Calculated properties

With HSE06, we obtain for zinc-blende CdSe [F-43m] (+1.5% biaxial strain in the (111) plane) a computed smallest direct gap of 1.385 eV. When unstrained CdSe (sphalerite, F-43m) is measured, the band gap is 1.7 eV (300 K, direct).
With HSE06, we obtain for ZnY2F8 [#12] a mean distance from the Zn site to its 6 nearest neighbours of 2.026 Å.
Calculations on MgTi2Mo [#123] with vdW-DF3-opt2 yield a formation energy of 0.0 eV per atom.
Calculations on CaGaH5 [#4] with PBEsol yield a static dielectric constant of 21.
With GW (G₀W₀@HSE06), we obtain for 4H-germanium ([11-20] axis strained uniaxially by -0.8%) a computed band gap of 0.8 eV.
With r²SCAN+D3(BJ), we obtain for TlGaSSe [P63mc] (+1.2% biaxial strain in the (0001) plane) a volume of 26 Å³ per atom.
Calculations on CsCuClBr [Cmcm] with MACE-MPA-0 (machine-learned potential) yield a bulk modulus of 18 GPa.
Calculations on Ru2CO [#141] with SG4 yield a computed band gap of 0.0 eV.
Calculations on HfTi2SnC4 [#156] with PBEsol (remark: doubtful) yield a mean electronic relative permittivity of 18.25, a mean lattice thermal conductivity at 300 K of 33.57 W/(m K), a lattice thermal conductivity across the c axis at 300 K of 42.78 W/(m K), a lattice thermal conductivity along the c axis at 300 K of 15.15 W/(m K), a mean lattice thermal conductivity at 300 K with a single isotope of each element of 36.34 W/(m K) and a long-wavelength refractive index (mean over directions) of 4.272.
Calculations on YNiInSi2 [#119] with HSE06 yield a formation energy of -0.4 eV per atom.
With HSE12s, we obtain for Sc2O [I41/amd] a computed band gap of 0.0 eV.
Calculations on TiMoPt2Al4 [#47] with r²SCAN+SOC yield a volume of 15 Å³ per atom.
Calculations on KPrS2 [R-3m] with PBEsol yield a lattice constant a of 4.138 Å, a lattice constant c of 21.68 Å, a density of 3.782 g/cm³, a mean distance to the nearest neighbour of 2.910 Å and a mean distance from Pr to its 6 nearest neighbours of 2.814 Å. In experiments on it, a = 4.185, c = 21.75 Å (α-NaFeO2 type, X-ray diffraction).
With PBEsol, we obtain for GdPd2In [Fm-3m] (+2% biaxial strain in the (001) plane) a lowest optical phonon at the zone centre (negative if imaginary) of 67.74 cm⁻¹.
With PET-OMat-S (machine-learned potential), we obtain for CaGa2Si2 [#164] an elastic constant C44 of 20.08 GPa, a Poisson's ratio (Hill average) of 0.295, a longitudinal speed of sound in a polycrystal of 4.837 km/s, a transverse speed of sound in a polycrystal of 2.609 km/s and an elastic Debye temperature of 312.1 K.
With SCAN+rVV10, we obtain for ScPtCuZn [F-43m] a formation energy of -0.7 eV per atom.
With HSE06, we obtain for ordered In0.6Al0.4Sb0.2As0.8 [#160] a volume of 27 Å³ per atom.
Calculations on W2Ru2CuAl3 [#99] with LDA yield a density of states within about 0.2 eV of the Fermi level of 0.627 states/eV per atom.
With PET-OMat-S (machine-learned potential), we obtain for La2PtPdP2 [#187] (ε_biax = +2% in the (0001) plane, all other strains zero) an energy relative to the unstrained cell of 14.27 meV/atom and a mean in-plane stress, positive in tension of 5.110 GPa.
With r²SCAN+D3(BJ)-ATM, we obtain for gamma-C2S a formation energy of -3.4 eV per atom. As measured, it has a formation enthalpy of -554 kcal/mol (Ca-olivine).
With HSE06, we obtain for ordered Cd0.8Mg0.2S0.8Te0.2 [#119] a computed band gap of 1.5 eV.
With PBEsol, we obtain for Pt3Ni2 [C2/m] (on the lattice of Rh3Ni2) (remark: without LO-TO splitting) a highest zone-center phonon frequency of 265 cm⁻¹.
With HSE06+D3(BJ), we obtain for ordered Mg0.5Zn0.5I1.5Br0.5 [#1] a mean electron effective mass of 0.33 electron masses.
With MS-B86bl, we obtain for SrYZn [P4/nmm] a density of states within about 0.2 eV of the Fermi level of 1.119 states/eV per atom.